DFT results

r2SCAN+rVV10 run on rhombohedral GaHgSbTe (R3m) finished: shear elastic modulus = 22 GPa, elastic modulus (E) = 58 GPa
HSE06 run on orthorhombic O₂Rb₂Sr (Pbcn) finished: computed energy band gap = 2.95 eV
r2SCAN run on SrLaAlTiO6 (P4mm), (110) surface (remark: may be polar) finished: E_surf = 4.08 J m-2
r2SCAN run on tetragonal Fe₂HgMn (P4/nmm) finished: area-weighted mean surface energy from the Wulff construction = 0.97 J m-2, area fraction of the dominant facet family in the Wulff shape = 45 %, equilibrium morphology flatness = 2.29, crystal elongation from the Wulff construction = 1, sphericity (Wulff construction) = 0.83, 5 nm particle formation energy = 0.224 eV per atom